Computed values

Within DFT-PBEsol, hcp Al (P6<sub>3</sub>/mmc, hexagonal) is found to have a mass density of 2.750 g/cc, a mean NN distance of 2.822 Å, a lattice parameter a of 2.822 Å, a c of 4.724 Å and a shortest Al nearest-neighbor distance of 2.822 Å. Experimentally, Al (Fm-3m) has a density of 2.699 g/cm³ (298 K, hard drawn).
Within SevenNet-l3i5 (machine-learned potential), CoPtPdNi (Cmmm, orthorhombic) (uniaxial strain ∥ [001]: +1%) is found to have an average volume per atom of 14 Å^3/atom.